| compound | functional | remark | (1−/2−) charge transition level above the VBM [eV] | (1−/2−) charge transition level below the CBM [eV] | ε(-1/-2) − E_vac [eV] |
|---|---|---|---|---|---|
| substitutional Ta on the Hf site in freestanding 1T-HfS2 monolayer | rev-vdW-DF2 | depends on the cell's size; such values missed their lab check | 1.69 | -0.47 | -4.83 |